Relaxed structures from a DFT study of the reaction O-H* + InMe2(dmp) → O-InMe(dmp)* + CH4 (first ligand exchange; dmp = 3-dimethylaminopropyl) on hydroxylated rutile SnO2(110), with 4.7 terminal OH and 4.7 bridging OH per nm²

They can include metastable forms and reference structures, such as a clean host or a free molecule. Learned potentials proposed many of the starting structures, and made any amorphous part.

A slab (C7H42InNO108Sn48), relaxed in r2SCAN+rVV10 with the first 90 atoms held:
207
Lattice="11.7086 0 0 4.0184 10.9974 0 0 0 35" pbc="T T F"
H 0.828 0.143 6.003
H 3.453 1.976 6.006
H 6.062 3.806 6
H 8.692 5.643 6.003
H 11.317 7.475 6.007
H 13.927 9.304 6.001
O 2.922 1.295 6.444
O 5.537 3.125 6.444
O 8.164 4.962 6.444
O 10.786 6.794 6.445
O 13.402 8.622 6.445
O 4.319 10.459 6.444
H 6.565 1.755 6.693
H 9.187 3.588 6.692
H 11.807 5.422 6.694
H 2.718 7.256 6.695
H 5.341 9.089 6.694
H 7.963 10.921 6.693
O 7.095 1.01 7.107
O 9.716 2.843 7.107
O 12.337 4.676 7.109
O 3.249 6.51 7.108
O 5.871 8.343 7.108
O 8.492 10.176 7.108
O 9.669 0.12 8.24
O 12.29 1.953 8.241
O 3.202 3.786 8.242
O 5.824 5.618 8.24
O 8.445 7.452 8.241
O 11.066 9.284 8.242
Sn 2.659 1.777 8.392
Sn 5.279 3.61 8.392
Sn 7.901 5.443 8.391
Sn 10.522 7.275 8.392
Sn 13.143 9.109 8.392
Sn 4.056 10.942 8.392
Sn 8.5 1.793 8.464
Sn 11.122 3.626 8.466
Sn 2.034 5.459 8.466
Sn 4.655 7.292 8.465
Sn 7.277 9.125 8.466
Sn 9.898 10.958 8.466
O 4.719 1.633 8.638
O 7.339 3.466 8.635
O 9.961 5.299 8.638
O 12.582 7.132 8.638
O 3.494 8.965 8.635
O 6.116 10.798 8.637
O 7.262 0.776 9.745
O 9.883 2.609 9.745
O 12.504 4.442 9.746
O 3.417 6.274 9.746
O 6.038 8.107 9.745
O 8.659 9.94 9.746
O 11.658 0.071 10.449
O 2.571 1.904 10.45
O 5.192 3.738 10.449
O 7.813 5.57 10.449
O 10.434 7.403 10.45
O 13.056 9.236 10.45
Sn 1.314 0.911 11.747
O 5.114 1.058 11.712
Sn 3.936 2.744 11.747
O 7.735 2.891 11.712
Sn 6.556 4.577 11.747
O 10.356 4.724 11.713
Sn 9.178 6.41 11.747
O 12.977 6.557 11.713
Sn 11.799 8.243 11.747
O 3.89 8.39 11.713
Sn 14.42 10.076 11.748
O 6.511 10.223 11.714
Sn 7.173 0.904 11.802
Sn 9.794 2.737 11.802
Sn 12.415 4.57 11.802
Sn 3.328 6.403 11.802
Sn 5.949 8.236 11.802
Sn 8.57 10.069 11.802
O 9.226 0.759 11.857
O 11.847 2.592 11.857
O 2.76 4.425 11.858
O 5.381 6.258 11.858
O 8.002 8.091 11.858
O 10.623 9.924 11.857
O 2.657 1.782 13.054
O 5.278 3.615 13.054
O 7.899 5.448 13.054
O 10.52 7.28 13.054
O 13.141 9.114 13.054
O 4.054 10.947 13.054
O 7.124 0.976 13.847
O 9.743 2.808 13.847
O 12.367 4.642 13.847
O 3.278 6.475 13.849
O 5.899 8.308 13.849
O 8.52 10.139 13.848
O 9.642 0.165 15.044
O 12.262 1.996 15.046
O 3.176 3.833 15.046
O 5.796 5.663 15.043
O 8.416 7.496 15.048
O 11.041 9.329 15.047
Sn 11.695 0.018 15.102
Sn 2.607 1.853 15.098
Sn 5.229 3.686 15.101
Sn 11.086 3.678 15.15
Sn 7.849 5.517 15.1
Sn 10.47 7.351 15.097
Sn 13.093 9.184 15.101
Sn 5.845 0.013 15.152
O 4.667 1.7 15.19
Sn 8.466 1.846 15.156
O 7.288 3.531 15.189
O 9.908 5.364 15.191
Sn 13.71 5.514 15.157
O 12.53 7.198 15.188
Sn 4.622 7.344 15.155
O 3.443 9.03 15.194
Sn 7.24 9.177 15.159
O 6.063 10.863 15.188
O 12.451 4.514 16.445
O 8.611 10.015 16.448
O 7.212 0.849 16.451
O 9.832 2.685 16.454
O 3.366 6.359 16.46
O 5.978 8.182 16.458
O 11.605 0.137 17.161
O 2.518 1.98 17.151
O 5.143 3.817 17.157
O 7.757 5.641 17.157
O 10.385 7.474 17.15
O 13.015 9.307 17.16
O 12.923 6.618 18.247
O 6.46 10.288 18.234
O 5.066 1.12 18.26
O 7.684 2.952 18.267
O 10.31 4.785 18.27
O 3.842 8.448 18.338
Sn 1.285 0.959 18.431
Sn 3.904 2.79 18.43
Sn 6.523 4.625 18.444
Sn 9.147 6.456 18.429
Sn 11.763 8.291 18.427
Sn 14.387 10.126 18.449
Sn 7.123 0.976 18.509
Sn 9.745 2.808 18.513
Sn 12.367 4.638 18.495
Sn 3.275 6.47 18.523
Sn 5.908 8.312 18.518
Sn 8.52 10.141 18.504
O 2.733 4.461 18.642
O 7.985 8.129 18.638
O 9.2 0.8 18.664
O 11.823 2.634 18.661
O 5.351 6.304 18.686
O 10.596 9.965 18.657
O 2.691 1.739 19.789
O 5.305 3.569 19.791
O 7.941 5.406 19.789
O 10.548 7.246 19.79
O 13.152 9.08 19.798
O 4.082 10.926 19.797
H 3.225 0.989 20.194
H 5.834 2.825 20.209
H 8.468 4.659 20.207
H 11.076 6.506 20.208
H 13.659 8.334 20.228
H 4.6 10.205 20.252
O 12.152 5.152 20.444
O 8.23 10.608 20.45
O 6.863 1.455 20.459
O 9.477 3.287 20.46
O 2.873 6.84 20.485
O 5.773 8.87 20.454
H 13.904 6.192 20.758
H 7.617 9.952 20.821
H 6.351 0.767 20.906
H 8.947 2.604 20.895
H 11.716 4.457 20.955
H 5.495 8.157 21.05
H 6.023 6.301 21.298
H 14.56 9.621 22.051
H 5.271 5.019 22.195
C 5.614 6.056 22.28
H 4.458 9.878 22.74
H 12.957 6.075 22.898
In 3.8 7.153 22.913
C 3.525 9.325 22.859
H 7.458 5.377 23.249
H 7.245 7.108 23.248
C 6.699 6.164 23.348
H 2.337 4.893 23.628
C 13.803 5.957 23.58
H 14.766 9.647 23.793
H 6.317 8.689 24.342
H 13.467 6.277 24.569
H 5.597 5.092 24.84
C 6.117 6.051 24.753
N 5.122 7.103 25.038
C 5.767 8.4 25.236
H 5.008 9.158 25.423
H 6.907 6.07 25.52
H 3.815 5.812 26.043
H 6.464 8.37 26.088
C 4.327 6.759 26.213
H 3.576 7.531 26.384
H 4.952 6.672 27.114

A slab (H24O108Sn48), relaxed in r2SCAN+rVV10 with the first 90 atoms held:
180
Lattice="11.7086 0 0 4.0184 10.9974 0 0 0 35" pbc="T T F"
H 0.828 0.143 6.003
H 3.453 1.976 6.006
H 6.062 3.806 6
H 8.692 5.643 6.003
H 11.317 7.475 6.007
H 13.927 9.304 6.001
O 2.922 1.295 6.444
O 5.537 3.125 6.444
O 8.164 4.962 6.444
O 10.786 6.794 6.445
O 13.402 8.622 6.445
O 4.319 10.459 6.444
H 6.565 1.755 6.693
H 9.187 3.588 6.692
H 11.807 5.422 6.694
H 2.718 7.256 6.695
H 5.341 9.089 6.694
H 7.963 10.921 6.693
O 7.095 1.01 7.107
O 9.716 2.843 7.107
O 12.337 4.676 7.109
O 3.249 6.51 7.108
O 5.871 8.343 7.108
O 8.492 10.176 7.108
O 9.669 0.12 8.24
O 12.29 1.953 8.241
O 3.202 3.786 8.242
O 5.824 5.618 8.24
O 8.445 7.452 8.241
O 11.066 9.284 8.242
Sn 2.659 1.777 8.392
Sn 5.279 3.61 8.392
Sn 7.901 5.443 8.391
Sn 10.522 7.275 8.392
Sn 13.143 9.109 8.392
Sn 4.056 10.942 8.392
Sn 8.5 1.793 8.464
Sn 11.122 3.626 8.466
Sn 2.034 5.459 8.466
Sn 4.655 7.292 8.465
Sn 7.277 9.125 8.466
Sn 9.898 10.958 8.466
O 4.719 1.633 8.638
O 7.339 3.466 8.635
O 9.961 5.299 8.638
O 12.582 7.132 8.638
O 3.494 8.965 8.635
O 6.116 10.798 8.637
O 7.262 0.776 9.745
O 9.883 2.609 9.745
O 12.504 4.442 9.746
O 3.417 6.274 9.746
O 6.038 8.107 9.745
O 8.659 9.94 9.746
O 11.658 0.071 10.449
O 2.571 1.904 10.45
O 5.192 3.738 10.449
O 7.813 5.57 10.449
O 10.434 7.403 10.45
O 13.056 9.236 10.45
Sn 1.314 0.911 11.747
O 5.114 1.058 11.712
Sn 3.936 2.744 11.747
O 7.735 2.891 11.712
Sn 6.556 4.577 11.747
O 10.356 4.724 11.713
Sn 9.178 6.41 11.747
O 12.977 6.557 11.713
Sn 11.799 8.243 11.747
O 3.89 8.39 11.713
Sn 14.42 10.076 11.748
O 6.511 10.223 11.714
Sn 7.173 0.904 11.802
Sn 9.794 2.737 11.802
Sn 12.415 4.57 11.802
Sn 3.328 6.403 11.802
Sn 5.949 8.236 11.802
Sn 8.57 10.069 11.802
O 9.226 0.759 11.857
O 11.847 2.592 11.857
O 2.76 4.425 11.858
O 5.381 6.258 11.858
O 8.002 8.091 11.858
O 10.623 9.924 11.857
O 2.657 1.782 13.054
O 5.278 3.615 13.054
O 7.899 5.448 13.054
O 10.52 7.28 13.054
O 13.141 9.114 13.054
O 4.054 10.947 13.054
O 7.12 0.983 13.848
O 9.737 2.813 13.847
O 12.366 4.649 13.848
O 3.274 6.463 13.848
O 5.901 8.301 13.839
O 8.53 10.141 13.842
O 9.637 0.167 15.03
O 12.262 2 15.028
O 5.796 5.66 15.044
O 8.419 7.497 15.043
Sn 5.849 0.015 15.15
Sn 11.693 0.02 15.1
Sn 2.6 1.849 15.109
Sn 5.228 3.682 15.1
Sn 11.087 3.678 15.143
O 3.173 3.829 15.06
Sn 7.85 5.518 15.101
Sn 4.616 7.338 15.136
Sn 10.473 7.354 15.1
Sn 7.245 9.181 15.132
Sn 13.101 9.187 15.113
O 11.047 9.332 15.057
O 4.661 1.696 15.2
Sn 8.467 1.846 15.159
O 7.288 3.532 15.192
O 9.908 5.367 15.199
Sn 13.707 5.513 15.167
O 12.531 7.199 15.196
O 3.448 9.025 15.175
O 6.067 10.859 15.172
O 12.443 4.511 16.449
O 5.989 8.175 16.42
O 8.614 10.006 16.439
O 7.199 0.86 16.456
O 9.836 2.689 16.451
O 3.371 6.361 16.461
O 11.604 0.14 17.132
O 2.492 1.954 17.174
O 5.139 3.808 17.157
O 7.758 5.651 17.163
O 10.38 7.486 17.16
O 13.053 9.314 17.176
O 12.918 6.617 18.231
O 6.485 10.273 18.234
O 5.058 1.114 18.291
O 7.695 2.974 18.258
O 10.303 4.786 18.307
O 3.881 8.442 18.334
Sn 3.885 2.785 18.425
Sn 6.517 4.624 18.44
Sn 9.15 6.457 18.434
Sn 5.91 8.302 18.447
Sn 11.786 8.304 18.426
Sn 1.242 0.931 18.479
Sn 7.117 0.983 18.514
Sn 9.743 2.795 18.507
Sn 12.366 4.647 18.499
Sn 3.277 6.474 18.527
Sn 8.524 10.131 18.486
Sn 14.428 10.148 18.509
O 9.176 0.799 18.642
O 2.733 4.463 18.636
O 11.813 2.658 18.706
O 5.371 6.314 18.685
O 7.961 8.116 18.667
O 10.588 9.964 18.667
O 2.676 1.755 19.807
O 5.293 3.57 19.785
O 7.921 5.422 19.807
O 10.543 7.264 19.792
O 13.169 9.06 19.807
O 4.115 10.886 19.773
H 3.184 1.018 20.234
H 5.813 2.811 20.195
H 11.064 6.54 20.231
H 13.694 8.298 20.213
H 8.419 4.704 20.269
H 5.062 9.668 20.413
O 6.768 1.418 20.457
O 9.325 3.112 20.473
O 12.203 5.186 20.456
O 2.919 6.909 20.456
O 5.739 8.915 20.515
O 8.076 10.447 20.456
H 6.591 9.364 20.737
H 7.594 1.767 20.83
H 2.293 6.251 20.798
H 11.941 4.458 21.028
H 8.867 10.578 20.994
H 10.024 2.815 21.064

A slab (C6H38InNO108Sn48), relaxed in r2SCAN+rVV10 with the first 90 atoms held:
202
Lattice="11.7086 0 0 4.0184 10.9974 0 0 0 35" pbc="T T F"
H 0.828 0.143 6.003
H 3.453 1.976 6.006
H 6.062 3.806 6
H 8.692 5.643 6.003
H 11.317 7.475 6.007
H 13.927 9.304 6.001
O 2.922 1.295 6.444
O 5.537 3.125 6.444
O 8.164 4.962 6.444
O 10.786 6.794 6.445
O 13.402 8.622 6.445
O 4.319 10.459 6.444
H 6.565 1.755 6.693
H 9.187 3.588 6.692
H 11.807 5.422 6.694
H 2.718 7.256 6.695
H 5.341 9.089 6.694
H 7.963 10.921 6.693
O 7.095 1.01 7.107
O 9.716 2.843 7.107
O 12.337 4.676 7.109
O 3.249 6.51 7.108
O 5.871 8.343 7.108
O 8.492 10.176 7.108
O 9.669 0.12 8.24
O 12.29 1.953 8.241
O 3.202 3.786 8.242
O 5.824 5.619 8.24
O 8.445 7.452 8.241
O 11.066 9.284 8.242
Sn 2.659 1.777 8.392
Sn 5.279 3.61 8.392
Sn 7.901 5.443 8.391
Sn 10.522 7.275 8.392
Sn 13.143 9.109 8.392
Sn 4.056 10.942 8.392
Sn 8.5 1.793 8.464
Sn 11.122 3.626 8.466
Sn 2.034 5.459 8.466
Sn 4.655 7.292 8.465
Sn 7.277 9.125 8.466
Sn 9.898 10.958 8.466
O 4.719 1.633 8.638
O 7.339 3.466 8.635
O 9.961 5.299 8.638
O 12.582 7.132 8.639
O 3.494 8.965 8.635
O 6.116 10.798 8.637
O 7.262 0.776 9.745
O 9.883 2.609 9.745
O 12.504 4.442 9.746
O 3.417 6.274 9.745
O 6.038 8.107 9.745
O 8.659 9.94 9.746
O 11.658 0.071 10.449
O 2.571 1.904 10.45
O 5.192 3.738 10.449
O 7.813 5.571 10.449
O 10.434 7.403 10.45
O 13.055 9.236 10.45
Sn 1.314 0.911 11.747
O 5.114 1.058 11.712
Sn 3.936 2.744 11.747
O 7.735 2.891 11.712
Sn 6.556 4.577 11.747
O 10.356 4.724 11.713
Sn 9.178 6.41 11.747
O 12.977 6.557 11.713
Sn 11.799 8.243 11.747
O 3.89 8.39 11.713
Sn 14.42 10.076 11.748
O 6.511 10.223 11.714
Sn 7.173 0.905 11.802
Sn 9.794 2.737 11.802
Sn 12.415 4.57 11.802
Sn 3.328 6.403 11.802
Sn 5.949 8.236 11.802
Sn 8.57 10.069 11.802
O 9.226 0.759 11.857
O 11.847 2.592 11.857
O 2.76 4.425 11.857
O 5.381 6.258 11.858
O 8.002 8.091 11.858
O 10.623 9.924 11.857
O 2.657 1.782 13.054
O 5.278 3.615 13.054
O 7.899 5.448 13.054
O 10.52 7.281 13.055
O 13.141 9.114 13.055
O 4.054 10.947 13.054
O 7.128 0.97 13.845
O 9.738 2.815 13.845
O 12.36 4.649 13.845
O 3.277 6.481 13.845
O 5.904 8.3 13.849
O 8.524 10.131 13.848
O 12.258 2.001 15.023
O 3.172 3.833 15.03
O 11.038 9.328 15.048
Sn 5.842 0.011 15.149
Sn 11.704 0.025 15.112
O 9.649 0.17 15.056
Sn 8.466 1.847 15.147
Sn 2.606 1.851 15.101
Sn 5.221 3.68 15.11
Sn 11.088 3.678 15.146
Sn 7.848 5.516 15.099
Sn 13.707 5.51 15.149
O 5.795 5.659 15.062
Sn 10.471 7.35 15.1
O 8.419 7.494 15.051
Sn 13.094 9.187 15.095
O 4.669 1.694 15.174
O 7.284 3.53 15.198
O 9.907 5.364 15.197
O 12.529 7.198 15.192
Sn 4.622 7.348 15.155
O 3.446 9.037 15.194
Sn 7.244 9.176 15.158
O 6.067 10.857 15.175
O 7.213 0.847 16.441
O 9.826 2.699 16.449
O 3.36 6.352 16.438
O 12.44 4.518 16.453
O 5.994 8.183 16.457
O 8.608 10.018 16.461
O 2.513 1.966 17.13
O 13.003 9.319 17.145
O 11.652 0.171 17.177
O 5.119 3.773 17.171
O 7.767 5.635 17.162
O 10.378 7.473 17.162
O 3.838 8.451 18.221
O 5.099 1.119 18.284
O 7.685 2.958 18.277
O 10.308 4.793 18.338
O 12.913 6.621 18.259
O 6.48 10.267 18.325
Sn 6.499 4.618 18.414
Sn 9.137 6.461 18.441
Sn 11.774 8.293 18.42
Sn 14.409 10.132 18.409
Sn 1.322 0.983 18.512
Sn 7.131 0.963 18.485
Sn 3.858 2.759 18.487
Sn 9.735 2.807 18.499
Sn 12.378 4.635 18.51
Sn 3.274 6.481 18.486
Sn 5.901 8.303 18.518
Sn 8.525 10.145 18.522
O 9.2 0.794 18.623
O 2.737 4.491 18.628
O 5.349 6.294 18.636
O 11.786 2.648 18.722
O 7.985 8.133 18.692
O 10.598 9.954 18.682
O 2.682 1.755 19.772
O 5.296 3.604 19.809
O 7.899 5.416 19.8
O 10.546 7.251 19.807
O 13.188 9.08 19.768
O 4.068 10.894 19.813
H 5.805 2.88 20.246
H 8.397 4.68 20.237
H 11.06 6.527 20.244
H 13.72 8.336 20.182
H 4.581 10.128 20.213
O 3.018 6.969 20.442
H 3.645 0.331 20.464
O 6.912 1.37 20.484
O 9.274 3.089 20.474
O 12.235 5.153 20.476
O 5.504 8.684 20.459
O 8.323 10.595 20.516
H 7.739 1.803 20.769
H 2.438 6.302 20.84
H 4.872 8.019 20.776
H 10.052 3.035 21.038
H 12.203 4.388 21.059
H 11.209 9.214 21.304
H 8.55 8.198 22.012
In 5.658 0.172 22.17
H 3.969 2.285 22.163
H 6.659 9.443 22.189
C 11.034 9.502 22.339
H 10.742 7.384 22.738
H 12.002 9.794 22.748
C 4.784 2.021 22.84
H 5.515 2.831 22.834
C 8.871 8.343 23.049
C 10.397 8.351 23.121
C 6.853 9.667 23.236
N 8.291 9.621 23.496
H 6.476 10.666 23.467
H 8.458 7.514 23.646
H 4.382 1.925 23.85
H 6.313 8.938 23.859
H 10.71 8.382 24.169
C 8.557 9.876 24.909
H 9.627 9.987 25.087
H 8.062 10.8 25.205
H 8.18 9.059 25.542

A slab (C6H38InNO108Sn48), relaxed in r2SCAN+rVV10 with the first 90 atoms held:
202
Lattice="11.7086 0 0 4.0184 10.9974 0 0 0 35" pbc="T T F"
H 0.828 0.143 6.003
H 3.453 1.976 6.006
H 6.062 3.806 6
H 8.692 5.643 6.003
H 11.317 7.475 6.007
H 13.927 9.304 6.001
O 2.922 1.295 6.444
O 5.537 3.125 6.444
O 8.164 4.962 6.444
O 10.786 6.794 6.445
O 13.402 8.622 6.445
O 4.319 10.459 6.444
H 6.565 1.755 6.693
H 9.187 3.588 6.692
H 11.807 5.422 6.694
H 2.718 7.256 6.695
H 5.341 9.089 6.694
H 7.963 10.921 6.693
O 7.095 1.01 7.107
O 9.716 2.843 7.107
O 12.337 4.676 7.109
O 3.249 6.51 7.108
O 5.871 8.343 7.108
O 8.492 10.176 7.108
O 9.669 0.12 8.24
O 12.29 1.953 8.241
O 3.202 3.786 8.242
O 5.824 5.619 8.24
O 8.445 7.452 8.241
O 11.066 9.284 8.242
Sn 2.659 1.777 8.392
Sn 5.279 3.61 8.392
Sn 7.901 5.443 8.391
Sn 10.522 7.275 8.392
Sn 13.143 9.109 8.392
Sn 4.056 10.942 8.392
Sn 8.5 1.793 8.464
Sn 11.122 3.626 8.466
Sn 2.034 5.459 8.466
Sn 4.655 7.292 8.465
Sn 7.277 9.125 8.466
Sn 9.898 10.958 8.466
O 4.719 1.633 8.638
O 7.339 3.466 8.635
O 9.961 5.299 8.638
O 12.582 7.132 8.639
O 3.494 8.965 8.635
O 6.116 10.798 8.637
O 7.262 0.776 9.745
O 9.883 2.609 9.745
O 12.504 4.442 9.746
O 3.417 6.274 9.745
O 6.038 8.107 9.745
O 8.659 9.94 9.746
O 11.658 0.071 10.449
O 2.571 1.904 10.45
O 5.192 3.738 10.449
O 7.813 5.571 10.449
O 10.434 7.403 10.45
O 13.055 9.236 10.45
Sn 1.314 0.911 11.747
O 5.114 1.058 11.712
Sn 3.936 2.744 11.747
O 7.735 2.891 11.712
Sn 6.556 4.577 11.747
O 10.356 4.724 11.713
Sn 9.178 6.41 11.747
O 12.977 6.557 11.713
Sn 11.799 8.243 11.747
O 3.89 8.39 11.713
Sn 14.42 10.076 11.748
O 6.511 10.223 11.714
Sn 7.173 0.905 11.802
Sn 9.794 2.737 11.802
Sn 12.415 4.57 11.802
Sn 3.328 6.403 11.802
Sn 5.949 8.236 11.802
Sn 8.57 10.069 11.802
O 9.226 0.759 11.857
O 11.847 2.592 11.857
O 2.76 4.425 11.857
O 5.381 6.258 11.858
O 8.002 8.091 11.858
O 10.623 9.924 11.857
O 2.657 1.782 13.054
O 5.278 3.615 13.054
O 7.899 5.448 13.054
O 10.52 7.281 13.055
O 13.141 9.114 13.055
O 4.054 10.947 13.054
O 7.127 0.97 13.844
O 9.742 2.813 13.844
O 12.362 4.646 13.846
O 3.28 6.478 13.847
O 8.524 10.132 13.847
O 5.903 8.3 13.85
O 12.262 2 15.031
O 3.171 3.83 15.038
Sn 11.704 0.023 15.107
O 9.649 0.168 15.057
Sn 2.608 1.849 15.104
Sn 8.468 1.847 15.145
Sn 5.222 3.682 15.109
Sn 11.089 3.678 15.149
Sn 7.849 5.516 15.102
Sn 13.708 5.51 15.15
O 5.796 5.662 15.064
Sn 10.471 7.348 15.1
O 8.418 7.493 15.05
Sn 13.093 9.184 15.093
O 11.037 9.327 15.05
Sn 5.841 0.011 15.152
O 4.668 1.695 15.175
O 7.285 3.531 15.195
O 9.907 5.362 15.193
O 12.529 7.196 15.186
Sn 4.623 7.349 15.159
O 3.445 9.035 15.19
Sn 7.243 9.175 15.155
O 6.068 10.858 15.179
O 7.209 0.857 16.436
O 9.83 2.694 16.448
O 3.362 6.349 16.441
O 12.443 4.518 16.455
O 5.989 8.197 16.464
O 8.595 10.022 16.459
O 2.52 1.957 17.146
O 13.009 9.3 17.14
O 11.659 0.154 17.168
O 5.121 3.778 17.169
O 7.767 5.639 17.165
O 10.382 7.462 17.159
O 3.84 8.444 18.23
O 5.083 1.118 18.272
O 7.696 2.963 18.272
O 10.303 4.787 18.329
O 12.92 6.62 18.263
Sn 6.507 4.614 18.416
Sn 9.141 6.462 18.445
Sn 11.77 8.291 18.423
Sn 14.4 10.122 18.397
O 6.49 10.274 18.392
Sn 1.312 0.98 18.5
Sn 7.133 0.969 18.479
Sn 3.869 2.761 18.487
Sn 9.739 2.801 18.501
Sn 12.374 4.638 18.512
Sn 3.277 6.475 18.491
Sn 5.901 8.298 18.527
Sn 8.528 10.145 18.522
O 9.204 0.788 18.608
O 2.736 4.483 18.642
O 5.352 6.289 18.643
O 10.607 9.956 18.618
O 11.797 2.644 18.705
O 7.979 8.132 18.682
O 2.656 1.777 19.795
O 5.313 3.582 19.799
O 7.901 5.42 19.805
O 10.549 7.256 19.805
O 13.177 9.083 19.775
O 4.056 10.886 19.79
H 5.815 2.843 20.231
H 11.085 6.521 20.218
H 13.709 8.34 20.186
H 4.572 10.125 20.197
H 8.391 4.71 20.278
O 6.827 1.311 20.448
O 3.029 6.965 20.447
O 9.349 3.065 20.482
O 12.198 5.174 20.47
O 5.499 8.695 20.47
O 8.549 10.507 20.54
H 9.431 10.885 20.721
H 7.654 1.654 20.821
H 4.857 8.035 20.78
H 2.477 6.29 20.869
H 10.047 2.717 21.046
H 11.813 4.468 20.999
In 3.235 0.805 21.814
H 0.472 0.272 22.024
H 4.347 3.301 22.162
H 7.123 8.474 22.159
H 8.875 8.586 22.177
H 5.585 2.09 22.545
C 4.529 2.34 22.642
C 1.3 0.352 22.723
C 7.985 8.646 22.801
H 5.315 9.212 23.018
H 1.116 1.242 23.339
N 7.913 9.977 23.418
H 9.988 10.253 23.384
H 8.033 7.867 23.577
C 5.438 10.118 23.616
H 4.29 2.44 23.704
C 9.169 10.266 24.105
C 6.775 10.063 24.349
H 4.647 10.096 24.375
H 5.107 0.257 24.562
H 9.381 9.522 24.887
H 6.902 10.982 24.932
H 6.805 9.218 25.055
